Calculated properties

SiC (silicon carbide) (I-4m2), point defect B_Si, under -1.2% of biaxial strain in the (001) plane, 1 in 16; SevenNet-0+D3(BJ) (machine-learned potential); energy of substitution 1.67 eV
NbSnS2 (P63/mmc), As substituting for Sn, 1 in 8; PET-OMAD-S (machine-learned potential); energy of substitution 0.63 eV
Zr4AlPb (P-6m2), (11-20) surface, 7.5 Å film; SevenNet-0 (machine-learned potential); surface formation energy 1.11 J m-2
Sn2SiGe3 (Cmc2_1); PBE0 (remark: doubtful: it includes the strain energy of another functional's geometry); enthalpy of mixing ΔH_mix from the P63mc end members SiGe and SnGe 15.95 meV per atom
LaIrSi3 (I4mm), point defect Vac_La (q = 0), 25-atom cell; GGA-PBEsol; density of states N(E) averaged over approximately EF ± 0.4 eV 0.335 states/eV per atom
Na2Te (sodium telluride) (Fm-3m), (111) surface, 8.2 Å film; PBE0@PBE; calculated electronic band gap 3.74 eV
cuprostibite (dicopper antimonide), (001) surface, 12.3 Å film; r2SCAN+SOC; workfunction 4.66 eV
CrFeB8 (P2/m); MACE-MPA-0 (machine-learned potential) (remark: without LO-TO splitting); highest Γ-point phonon frequency 839 cm⁻¹